DFT results

HfAgZn (I4mm), (110) facet, 10.8 Å thick film | HSE03 | computed band gap 0.00 eV
Hf$_3$N$_4$ (R$\bar{3}$m), (10$\bar{1}$1) facet, 14.6 Å thick film | HSE06 hybrid DFT | computed band gap 1.90 eV [expt.: bulk Hf3N4 (cubic (c-Hf3N4), I-43d): band gap 1.8 eV]
HfIrCoIn (F$\bar{4}$3m), (110) facet, 6.7 Å thick film | DFT-LDA | computed band gap 0.00 eV
PtCu$_3$ (P6$_3$/mmc) | HSE06 hybrid DFT | computed band gap 0.00 eV [expt.: PtCu3 (disordered fcc (A1), Fm-3m): band gap 0 eV (metallic, no gap)]
Ag$_4$Si$_2$TeSe$_5$ (Cm) | HSEsol | computed band gap 0.73 eV
Hf2MnRh (Fm-3m) | HSE06 hybrid DFT | computed band gap 0.00 eV
Zr$_3$NbGa$_2$C$_2$ (P3m1) | HSE06 hybrid DFT | computed band gap 0.00 eV
LaAgOSe (P4/nmm), (100) facet, 6.1 Å thick film | HISS | computed band gap 1.67 eV
VFeGa (I4mm), (110) facet, 18.1 Å thick film | HSE06 hybrid DFT | computed band gap 0.00 eV
HgCd$_3$Te$_4$ (Cm) | HSE06 hybrid DFT | computed band gap 1.00 eV [expt.: Cd0.75Hg0.25Te (alloy, F-43m): optical gap 1.15 eV (film, electrodeposited as x = 0.72, annealed at 300 C with Hg loss, optical absorption)]
Ti$_2$Bi (I4/mmm), (100) facet, 4.1 Å thick film | HSE06 hybrid DFT | computed band gap 0.00 eV
OsRuP$_4$ (P2/m) | BLYP | computed band gap 0.61 eV
InAlBP$_3$ (Pmn2$_1$), (100) facet, 11.1 Å thick film | HISS | computed band gap 1.97 eV
LaYMo$_2$N$_6$ (Pm) | r²SCAN0 | computed band gap 3.20 eV
W2MoSiC4 (P3m1) | GGA-PBEsol | computed band gap 0.00 eV
K$_6$H$_4$ClF (C2/m) | HSE06 hybrid DFT | computed band gap 4.61 eV
TaTe$_4$I (P$\bar{1}$), two-dimensional structure, 1L | rVV10 | computed band gap 0.57 eV
Mg$_2$Cd$_3$S$_5$ (I$\bar{4}$m2), (100) facet, 8.2 Å thick film | HSE12s | computed band gap 3.22 eV
CaCo$_2$Si$_2$ (I4/mmm), (100) facet, 9.6 Å thick film | HSEsol | computed band gap 0.00 eV
Nb$_5$Co$_4$Ru$_2$Pt (Imm2) | r2SCAN meta-GGA | computed band gap 0.00 eV
Rb$_2$KCu$_3$P$_2$ (R$\bar{3}$m) | r2SCAN meta-GGA | computed band gap 1.60 eV
Ba2SrCa (P4mm), (110) surface, 6.8 Å film | HSE06 hybrid DFT | computed band gap 0.00 eV
WIrRh$_3$Ni$_3$ (P$\bar{4}$m2) | PBEsol+DMFT | computed band gap 0.00 eV
SnAgAuInBi (P3m1) | GGA-PBEsol | computed band gap 0.00 eV